Task: estimate the r2SCAN meta-GGA result for V₃PtC (space group Imma).
Answer: absorption of a small sphere in water (400 to 700 nm) 11 μm²/μm³ and absorption of a small sphere in water (700 to 1350 nm) 3.8 μm²/μm³

Q: What does r2SCAN+U shifted to the HSE06 gap give for Sr₂BiCoO₆ (space group I4/m)?
A: The computed onset above band gap is 0.63 eV, the onset of direct absorption at 10 per μm is 2.92 eV, the direct absorption at 589 nm is 0.00 per μm and the efficiency of an ideal solar cell 0.5 μm thick by direct absorption is 7.4 %.

Task: estimate the HSE06 hybrid DFT result for Cs₂SrCaBi₂ (space group P4̄m2).
Answer: computed least direct gap 1.64 eV, computed band gap with spin-orbit coupling 1.17 eV and computed least direct gap with spin-orbit coupling 1.20 eV

Task: estimate the r2SCAN+rVV10 result for CsMgScTe₃ (space group Cmcm).
Answer: nearest neighbours (Mg–Te) 2.73 Å, nearest neighbours (Sc–Te) 2.99 Å and nearest neighbours (Cs–Te) 3.80 Å